DFT results

crystal; theory; remark; result
amorphous Zn0.63W0.2Ga0.17O1.48; r2SCAN+rVV10; a learned potential made the glass; "mass density 5.848 g cm⁻³; modulus of elasticity in tension 75.0 GPa; average coordination number of the cations 4.51; average bond length d_avg 1.935 Å; formation energy E_f -1.86 eV atom⁻¹"
amorphous Ti71Bi29 oxide; r2SCAN with HSE06's shift; a learned potential made the glass; "theoretical optical band gap (Tauc) 3.65 eV; index of refraction (n) for 633 nm light 2.443"
amorphous Ta50Bi28La11Ti11 oxide; r2SCAN with HSE06's shift; a learned potential made the glass; "theoretical optical band gap (Tauc) 4.14 eV; index of refraction (n) for 633 nm light 2.222"
amorphous Te0.42As0.3Se0.2Sb0.08; r2SCAN with HSE06's shift; "a learned potential made the glass; this method failed a lab check: Tauc gap, between like materials"; theoretical optical band gap (Tauc) 0.935 eV
amorphous Zn0.72W0.15Sn0.13O1.43; r²SCAN; a learned potential made the glass; zero-frequency dielectric constant 16.6
amorphous Mg0.38B0.31Si0.31O1.47; r²SCAN; a learned potential made the glass; zero-frequency dielectric constant 6.05
amorphous Sb15Ge11.5S73.5; a learned potential; -; "mass density 2.967 g cm⁻³; atom density 35.60 atoms/nm³"
amorphous Se0.58Sb0.42; r²SCAN; a learned potential made the glass; zero-frequency dielectric constant 28.9
amorphous SiNH (atomic ratio Si:N:H = 37:51:12, density 2.571 g/cm³); r²SCAN; a learned potential made the glass; zero-frequency dielectric constant 7.13
amorphous Fe55Co34Ta11; r²SCAN; a learned potential made the glass; "mass density 9.537 g cm⁻³; ⟨CN⟩ 12.7; average bond length d_avg 2.615 Å; formation energy E_f 0.0714 eV atom⁻¹"
amorphous Hf0.57Lu0.43O1.78; r2SCAN+rVV10; a learned potential made the glass; "mass density 9.386 g cm⁻³; modulus of elasticity in tension 138 GPa; average coordination number of the cations 6.32; average bond length d_avg 2.164 Å; formation energy E_f -3.75 eV atom⁻¹"
amorphous tantalum silicon lanthanum oxynitride (Ta0.45Si0.35La0.2O1.293N0.554); r²SCAN; a learned potential made the glass; theoretical E_g (with band tails) 2.72 eV
amorphous Ta0.53Pb0.24Bi0.23O1.91; r2SCAN+rVV10; a learned potential made the glass; "mass density 8.273 g cm⁻³; modulus of elasticity in tension 63.9 GPa; average coordination number of the cations 5.71; average bond length d_avg 2.186 Å; formation energy E_f -2.44 eV atom⁻¹"
amorphous Ge30Te45Se25; r2SCAN with HSE06's shift; "a learned potential made the glass; this method failed a lab check: Tauc gap, between like materials"; theoretical optical band gap (Tauc) 0.741 eV
amorphous C65B18N17 at 3.217 g/cm³; r2SCAN with HSE06's shift; "a learned potential made the glass; this method failed a lab check: refractive index"; index of refraction (n) for 633 nm light 2.813
amorphous Zn74W16Ge10 oxide; r²SCAN; a learned potential made the glass; zero-frequency dielectric constant 14.5